Calculated properties

## Sb₄Se₃Te₃ (space group Cm), freestanding sheet, layer count 2
DFT-LDA results
remark: doubtful
electron affinity: 5.2 eV

## Pt₂GeCO₂ (010) (space group Pc), 16.2 Å thick layer
DFT (PBE) results
work function: 4.6 eV

## Sn2S3Se (space group C2/m), sheet, 1 layer
DFT-LDA results
electron effective mass: 0.35 m_e

## Mg3Au, (0001) film, about 13 Å thick, with Ag for the outermost Mg
DFT (PBEsol) results
work function: 4.1 eV

## CuInF₄ (space group C2/m), Ti_In, 1 out of 5
DFT (PBEsol) results
substitution energy: -3.2 eV

## CdHgZnTe₃ (space group P1)
PBE+D3 results
theoretical band gap: 0.4 eV

## AuGaSeTe (112̄0) (space group R3m), 4.3 Å thick layer
DFT (PBEsol) results
ionization potential: 5.5 eV

## CoFe, (110) film, about 10 Å thick, with Ag for the outermost Fe
DFT (PBE) results
work function: 4.7 eV

## ScNbGa2Sb2 (space group Amm2)
DFT (PBEsol) results
formation energy: -0.4 eV/atom

## Al₅Ga₃As₄Sb₄ (space group Pm)
SCAN results
remark: doubtful: it includes the strain energy of another functional's geometry
energy of mixing from Ga2AsSb and Al2AsSb in the R3m structure: 15.28 meV/atom

## β-Ge3N4 (space group P63/m), Ga substituting for Ge, 1 in 12
DFT (PBE) results
substitution energy: 0.8 eV

## body-centered cubic Au (110), 6.9 Å thick layer
optB88-vdW results
density of states within about 0.2 eV of the Fermi level: 0.300 states/eV per atom

## Cs₂ZnBr₄ (space group Pnma)
rSCAN results
theoretical widest gap near the Fermi level: 4.367 eV
theoretical gap between filled and empty levels: 4.367 eV

## wurtzite CuCl (112̄0) (space group P6₃mc), 7.7 Å thick layer
PBE+D3 results
ionization potential: 5.1 eV

## IrPd₂NiGe₂ (space group P2₁/m), Ir_Pd⁰ (7-fold site), 24-atom supercell
DFT-LDA results
density of states within about 0.4 eV of the Fermi level: 0.480 states/eV per atom

## SrZrO3 (space group P4/mbm)
DFT (PBEsol) results
elastic constant C44: 90.44 GPa
Poisson's ratio (Hill average): 0.246
longitudinal speed of sound in a polycrystal: 7.177 km/s
transverse speed of sound in a polycrystal: 4.165 km/s
elastic Debye temperature: 573.9 K
measured: SrZrO3 (Pnma): Poisson's ratio 0.25

## YSc₂N₃ (space group P4/mmm), V_N⁰ (next to 4 Sc and 2 Y), pure-element reservoirs, 48-atom supercell
DFT (PBEsol) results
formation energy: 3.2 eV

## GeSiO₄ (space group P2₁)
PET-MAD-S 1.6 (machine-learned potential) results
volume: 15 Å³/atom

## PtPdSe4 (space group P21/c), Au substituting for Pd, 1 in 4
revTPSS results
remark: doubtful: it includes the strain energy of another functional's geometry
substitution energy: 1.1 eV

## TiSTe, V_Ti⁰ in a sheet, biaxial strain ε∥ = +3%, cell size 36 atoms
HSE03 results
remark: doubtful
ionization potential: 5.8 eV

## InGaAlN₃ (100) (space group P2₁), 9.8 Å thick layer
HSE06@PBE results
electron affinity: 3.8 eV

## RbLiF2 (space group C2/c), (001) surface, 7.7 Å film
HSE06@PBE results
theoretical band gap: 7.1 eV

## Zn₄SSeTe₂ (010) (space group Cm), 10.4 Å thick layer
DFT (PBE) results
mean distance to the nearest neighbour: 2.436 Å
distance between the film's outermost nuclei: 8.992 Å
shortest distance between two atoms: 2.285 Å

## Al₂Ru (110) (space group Fm3̄m), 10.2 Å thick layer
DFT-LDA results
mean distance to the nearest neighbour: 2.455 Å
distance between the film's outermost nuclei: 8.232 Å
shortest distance between two atoms: 2.426 Å

## WVO₄ (space group Cmmm)
DFT (PBE) results
density of states within about 0.2 eV of the Fermi level: 0.442 states/eV per atom
spin polarisation near the Fermi level: 59.08 %
shear modulus (Hill average): 111.4 GPa
Young's modulus (Hill average): 285.6 GPa
largest spin moment on one atom: 1.675 μB

## ullmannite-type PdSbSe, Pd_Se⁰, 24-atom supercell
DFT (PBEsol) results
mean outward shift of the defect site's first shell of neighbours: -0.047 Å
largest shift of a host atom: 0.483 Å

## Hg₂ZnTe₃ (space group Imm2)
PET-MAD-S 1.6 (machine-learned potential) results
volume: 33 Å³/atom

## cubic Ag2O (space group Pn-3m), (111) surface, 10.9 Å film
hybrid DFT (HSE06) results
theoretical band gap: 1.5 eV
measured: bulk Ag2O (Pn-3m): band gap 1.2 eV

## CoTiO₃ (space group R3̄), Hf_Ti, 1 out of 8
DFT (PBE) results
net spin moment of the cell: 24 μB
largest spin moment on one atom: 2.458 μB

## TaNbC₂ (110) (space group P4/mmm), 8.9 Å thick layer
DFT (r2SCAN) results
remark: doubtful
density of states within about 0.2 eV of the Fermi level: 0.388 states/eV per atom

## Mn₂FeCo₃P₃ (space group Amm2)
DFT (r2SCAN) results
remark: doubtful: it includes the strain energy of another functional's geometry
formation energy: -0.6 eV/atom

## Sr₂BrCl₂I (space group P6̄m2)
DFT (r2SCAN) results
hole mass (harmonic mean over directions): 2.196 m_e